First-principles data

crystal & symmetry & case & functional & remark & result \\
\hline
Nb$_{4}$C$_{2}$SiSn & P$\bar{6}$m2 & neutral niobium antisite on the silicon site, periodic cell with 32 atoms & HSE & - & density of states within about 0.4 eV of the Fermi energy 0.407 states/eV per atom \\
Hf4Zn & Fmmm & - & r²SCAN & - & density of states within about 0.4 eV of the Fermi energy 0.937 states/eV per atom \\
YbRhIn$_{5}$ & P4/mmm & substitutional lanthanum impurity at the ytterbium site, substituted fraction x = 1/4 & GGA-PBEsol & doubtful & density of states within about 0.4 eV of the Fermi energy 1.067 states/eV per atom \\
Ta3WSe8 & - & neutral Ta vacancy (site 1 of 3) in a sheet, 36-atom cell & HSE & - & density of states within about 0.4 eV of the Fermi energy 0.325 states/eV per atom \\
MgPd$_{2}$Ga & P4/mmm & neutral magnesium antisite on the palladium site, periodic cell with 32 atoms & mBEEF & - & density of states within about 0.4 eV of the Fermi energy 0.365 states/eV per atom \\
Ag$_{2}$AuVS$_{4}$ & I$\bar{4}$2m & - & MS0 & - & density of states within about 0.4 eV of the Fermi energy 0.219 states/eV per atom \\
CoAgAl$_{3}$ & P3m1 & - & r²SCAN+SOC & - & density of states within about 0.4 eV of the Fermi energy 0.297 states/eV per atom \\
SrMgIrGe$_{2}$ & I$\bar{4}$m2 & substitutional silicon impurity at the germanium site, substituted fraction x = 1/10 & r²SCAN+SOC & - & density of states within about 0.4 eV of the Fermi energy 0.513 states/eV per atom \\
Sc$_{2}$CoAl$_{8}$ & P4/mmm & substitutional niobium impurity at the scandium site, substituted fraction x = 1/8 & r²SCAN & - & density of states within about 0.4 eV of the Fermi energy 0.313 states/eV per atom \\
Sr2Ir3Rh & R-3m & Na substituting for Sr, 1 in 8 & PBEsol+U & - & density of states within about 0.4 eV of the Fermi energy 1.032 states/eV per atom \\
Ba$_{2}$ScSnO$_{6}$ & Fm$\bar{3}$m & neutral interstitial hydrogen, periodic cell with 30 atoms & HSE & - & density of states within about 0.4 eV of the Fermi energy 0.485 states/eV per atom \\
CaPd$_{2}$Ag$_{4}$ & I4/mmm & neutral palladium antisite on the silver site, periodic cell with 28 atoms & optB88-vdW & - & density of states within about 0.4 eV of the Fermi energy 0.365 states/eV per atom \\
TaC & P63/mmc & Zr substituting for Ta, 1 in 18 & GGA-PBEsol & - & density of states within about 0.4 eV of the Fermi energy 0.408 states/eV per atom \\
Ca$_{2}$NiAgC & P4/mmm & - & r²SCAN & - & density of states within about 0.4 eV of the Fermi energy 0.356 states/eV per atom \\
KSrNb$_{2}$O$_{6}$ & Cmmm & - & HSEsol & - & density of states within about 0.4 eV of the Fermi energy 0.153 states/eV per atom \\
Rb$_{2}$TaF$_{2}$Br$_{4}$ & C2/m & - & r²SCAN+SOC & - & density of states within about 0.4 eV of the Fermi energy 0.296 states/eV per atom \\
Ba6PdAu2Ag & R3 & neutral Pd-on-Au antisite (7-fold site), 30-atom cell & vdW-DF2 & - & density of states within about 0.4 eV of the Fermi energy 0.603 states/eV per atom \\
PdNi$_{5}$Te$_{3}$Se$_{5}$ & Cm & - & r²SCAN & - & density of states within about 0.4 eV of the Fermi energy 0.581 states/eV per atom; ΔH$_{mix}$ relative to PdNi$_{5}$Se$_{8}$ (F$\bar{4}$3m) and PdNi$_{5}$Te$_{8}$ (F$\bar{4}$3m) 13.22 meV/atom \\
A15 Nb3Sn & Pm-3n & Hf substituting for Nb, 1 in 24 & r²SCAN & - & density of states within about 0.4 eV of the Fermi energy 1.091 states/eV per atom \\
Hf$_{5}$S$_{2}$Se$_{6}$Te$_{2}$ & P3m1 & substitutional arsenic impurity at the tellurium site (site 1 of 2), substituted fraction x = 1/6 & r²SCAN+D3(BJ) & - & density of states within about 0.4 eV of the Fermi energy 0.128 states/eV per atom \\
Sr$_{2}$Ni$_{3}$Pd$_{3}$Sn & P1 & - & optB86b-vdW & - & density of states within about 0.4 eV of the Fermi energy 0.777 states/eV per atom \\
CaNbPd$_{6}$ & P4/mmm & substitutional magnesium impurity at the calcium site, substituted fraction x = 1/4 & r²SCAN+SOC & - & density of states within about 0.4 eV of the Fermi energy 0.407 states/eV per atom \\
Ag2AsS3 & Cm & - & HSE & - & density of states within about 0.4 eV of the Fermi energy 0.089 states/eV per atom \\
Pt$_{2}$AgSe$_{4}$ & I4$_{1}$/amd & substitutional antimony impurity at the platinum site, substituted fraction x = 1/8 & HSE & - & density of states within about 0.4 eV of the Fermi energy 0.354 states/eV per atom \\
MgHfZrPd & P4mm & substitutional titanium impurity at the hafnium site, substituted fraction x = 1/8 & r²SCAN & - & density of states within about 0.4 eV of the Fermi energy 0.554 states/eV per atom \\
Sr2Ca2La4In7Sn & Cm & middle pair & optB88-vdW & - & density of states within about 0.4 eV of the Fermi energy 0.710 states/eV per atom \\
platinum dibismuthide & P$\bar{3}$m1 & substitutional antimony impurity at the bismuth site, 16.7% Sb doping & LDA & - & density of states within about 0.4 eV of the Fermi energy 0.550 states/eV per atom \\
CrB-type niobium monoboride & - & - & r²SCAN-L & - & density of states within about 0.4 eV of the Fermi energy 0.249 states/eV per atom \\
LaRu$_{2}$Ga$_{2}$B & P4/mmm & substitutional tin impurity at the gallium site, substituted fraction x = 1/8 & HISS & - & density of states within about 0.4 eV of the Fermi energy 0.214 states/eV per atom \\
Ta6CoSn2 & P31m & neutral H interstitial, 27-atom cell & HSEsol & - & density of states within about 0.4 eV of the Fermi energy 0.414 states/eV per atom \\
PtZn$_{3}$ & Pmmn & substitutional cobalt impurity at the platinum site, substituted fraction x = 1/8 & N12 & - & density of states within about 0.4 eV of the Fermi energy 0.316 states/eV per atom \\
V8Co & I4/mmm & - & HSE & - & density of states within about 0.4 eV of the Fermi energy 0.839 states/eV per atom \\